Simulation summary

Pca2₁ ZrO2 with 3.12% Mg on cation sites, compensated by vacancies on 1.56% of O sites, on a (001) polar-phase template at +1% epitaxial strain, in its own energetically favored orientation, one Zr31MgO63 quasirandom configuration; HSE06 on r2SCAN+rVV10 geometries (remark: not checked against measurements); relative energy (polar Pca2_1 film = 0): -5.7 meV per formula unit